With r²SCAN with HSE06 band edges, we obtain for Mg on Ti's site in rutile TiO2 (space group P42/mnm) (in the growth that favours it most, with chemical potentials relative to the elements of -5.23 eV for Mg and -7.76 eV for Ti) (remark: not checked against measurements) a formation energy with Fermi level at valence band top (charge 0) of 3.76 eV, a formation energy with Fermi level at valence band top (charge -2) of 4.13 eV and a formation energy with Fermi level in mid gap of 0.75 eV.
With r²SCAN+rVV10, we obtain for In and Y co-doped wurtzite AlN (8.33% and 8.33% of cation sites, respectively) (σ = 0, single SQS configuration, Al₄₀In₄Y₄N₄₈) (remark: this method missed its lab check) an optical permittivity perpendicular to c of 4.67 and an optical permittivity along c of 4.82.
Calculations on the reaction O-[C4H12NSi]* + MoO2Cl2 → O-MoOCl2(O[C4H12NSi])* at a full inhibitor layer of bis(dimethylamino)dimethylsilane (bound by SiMe2(NMe2)2 + H* → SiC4H12N* + C2H7N; 2.0 per nm²), less one molecule per cell, on β-Si₃N₄(0001) with mixed OH/NH termination (6.0 and 6.0 groups per nm², respectively) (1.50 nm² surface unit cell) with r²SCAN+rVV10 (remark: the slab has a lower form) yield a Bader charge of the reacting Si atom at the transition state of 3.01 e and a Bader charge of the reacting Mo atom at the transition state of 2.56 e.
With CCSD(T)//PBE0-D3(BJ), we obtain for the gas-phase reaction ReO3(OiPr) → ReO3(OH) + propene (remark: not checked against measurements) an activation enthalpy at 298 K (one step) of 189.2 kJ/mol.
With HSE06 on r²SCAN+rVV10 geometries, we obtain for Lu-substituted Ga₀.₇₅Sc₀.₂₅N in the zinc blende structure, with a Lu cation site fraction of 4.17% (σ = 0, single SQS configuration, Ga₃₄Sc₁₂Lu₂N₄₈) (remark: not checked against measurements) an energy relative to the wurtzite phase of 66.8 meV per formula unit.
Calculations on the reaction SiH2Cl2(g) → SiHCl2* + H* (dissociative adsorption) at the two atoms of one dimer (bare Si and bare Si) on clean silicon (001) 2×1 surface with one germanium atom just beneath the site (surface cell area 2.36 nm²) with RPBE//r²SCAN+rVV10 (remark: r2SCAN+rVV10 missed its lab check on barriers) yield an activation barrier (from the adsorbed state) of 0.18 eV, a transition-state energy (relative to the separated reactants) of 0.36 eV, a reverse barrier of 2.00 eV and an overall barrier (largest rise from any state to a later one) of 0.36 eV.
Calculations on one impact of a neutral 25 eV Ar atom on a-SiO₂ surface model carrying 1.4 free OH per square nanometre (incident along the normal, aimed at a point 0.1 Å from the middle of the widest gap between the top atoms, on a line that passes 0.78 Å from O 3.4 Å below the top and 1.48 Å from Si 3.7 Å below the top, slab at 0 K, at the moment of the greatest force on the projectile) with r²SCAN molecular dynamics (remark: the total energy wasn't well conserved; one trajectory, not a mean; a learned potential made the glass) yield a kinetic energy of the projectile of 13.55 eV.
With DFT-PBEsol, we obtain for an interstitial Zn atom (Znᵢ) in sinoite (N₂OSi₂) (in the lowest-energy configuration along its migration path) (remark: not checked against measurements) a lowest principal value of the elastic dipole (positive if it expands the crystal) (charge 0) of 7.6 eV, a middle principal value of the elastic dipole (positive if it expands the crystal) (charge 0) of 8.8 eV and a highest principal value of the elastic dipole (positive if it expands the crystal) (charge 0) of 10.9 eV.
Calculations on the reaction of adsorbed NH₃ with adsorbed I to give adsorbed NH₂ and HI on the Si-terminated hexagonal MoSi₂(101̄1) surface with harmonic transition-state theory on rev-vdW-DF2 (remark: this method missed its lab check on barriers; the surface itself rearranges) yield a log10 of the forward rate constant in s⁻¹ (200 °C, per site at unit coverages) of -1.6, a log10 of the forward rate constant in s⁻¹ (300 °C, per site at unit coverages) of 1.0 and a log10 of the forward rate constant in s⁻¹ (400 °C, per site at unit coverages) of 2.8.
With transition-state theory on PBE0-D3(BJ), we obtain for the gas-phase reaction Te(NEt2)2 + H2O → Te(NEt2)(OH) + HNEt2 (remark: not checked against measurements; the barrier from the reactants' complex may be much higher) a log10 of the rate per molecule in s⁻¹ under 100 Pa of the co-reactant (200 °C) of -0.8, a log10 of the rate per molecule in s⁻¹ under 100 Pa of the co-reactant (300 °C) of -0.3 and a log10 of the rate per molecule in s⁻¹ under 100 Pa of the co-reactant (400 °C) of 0.1.
Calculations on a regular Si-Si bond with added O near the interface of SiO2 on Si(001) (model 3) (1.6 Å into the Si from interface 1) with HISS (remark: one site in one model; one charge is only metastable; the same calculation in HSE06 missed its lab check) yield a transition level above valence band of Si (+1/0) of -1.03 eV.
Calculations on Mg_3/Gr (unreacted adsorbed state) with r²SCAN+rVV10 (remark: this method missed its lab check; the heaped form may be barely stable, or a saddle) yield an energy of the heaped or upright form less the flat-lying form of 0.12 eV.
Calculations on a Cl atom (bonded to 2 Hf of the surface) of reacted BCl3 (split into BCl2 (on Hf and O) and Cl (on Hf)) on bare, unpassivated (001) surface of the monoclinic polymorph of HfO₂ (adsorption density 0.95 nm⁻²) with PBEsol ΔSCF on r²SCAN+rVV10 geometries (remark: its lab check passed, but had no case like this; the surface is metastable, as it has a lower form; other products may be lower) yield a core-level Cl 2p3/2 binding energy (from the vacuum level of the adsorbate-free surface, calibrated to one measured line) of 204.23 eV.
With transition-state theory on HSE06-D3(BJ)//r²SCAN+rVV10, we obtain for the etch step (*Ge)GeCl3 + Cl(g) → *Ge• + GeCl4(g) (Cl• breaking the last Ge-Ge back bond; once the site has reacted with 2 Cl2) on Ge(100)-(2×1) passivated with one Cl per dimer atom (two per dimer) (surface unit cell of 1.28 nm²) (remark: this method missed its lab check on barriers; includes the strain of a crowded layer; semilocal DFT tends to lower or remove radicals' barriers; without the halogen atom's spin-orbit coupling) a log10 of the rate of crossing the barrier in s⁻¹ (from the gas at 1 Torr, per free site, 25 °C) of 1.2, a log10 of the rate of crossing the barrier in s⁻¹ (from the gas at 1 Torr, per free site, 250 °C) of 2.4 and a log10 of the rate of crossing the barrier in s⁻¹ (from the gas at 1 Torr, per free site, 600 °C) of 3.2.
With HSE06 on r²SCAN geometries, we obtain for an O atom (bonded to 1 Ga and 2 Zn; to 2 Ga and 2 Zn without the defect; 1.91 Å from the defect) at an O vacancy (charge +2; the missing O was bonded to 1 In, 1 Ga and 2 Zn; nearest metals Zn at 1.9 Å, Ga at 2.1 Å, Zn at 2.5 Å, In at 3.0 Å and Ga at 3.1 Å) in amorphous InGaZnO4 (remark: such values missed their lab check; a learned potential made the glass) a quadrupole coupling C_Q of ¹⁷O of 5.76 MHz.
Calculations on 4H-SiC (P63mc) with Ge on 2.08% of the C sites (1.0×10²¹ cm⁻³) (periodic array of neutral dopants, site beside 4 Si (quasi-cubic), at the undoped r2SCAN lattice, site symmetry 3m, no spin-orbit coupling) with HSE06 on r²SCAN geometries (remark: not checked against measurements; another form is close in energy, and other methods may prefer it) yield a dopant scattering potential for electrons (rms matrix element times cell volume, between states 1.18 Å⁻¹ apart and 0.00 eV from the band edge) of 39 eV Å³.